DFT results

[DD-RSH-CAM] alpha-V2O5 [Pmmn]: calculated Eg^dir − Eg (DD-RSH-CAM) = 0.34 eV
[DD-RSH-CAM with spin-orbit coupling] tetragonal CaBa₂O₂I₂ [No. 139]: calculated Eg^dir − Eg (DD-RSH-CAM) = 0.26 eV
[DD-RSH-CAM with spin-orbit coupling] tetragonal Bi₅La₃O₈I₄Cl₄ [No. 99]: calculated Eg^dir − Eg (DD-RSH-CAM) = 0.25 eV
[DD-RSH-CAM with spin-orbit coupling] monoclinic NbKrF₇ [No. 14]: calculated Eg^dir − Eg (DD-RSH-CAM) = 0.00 eV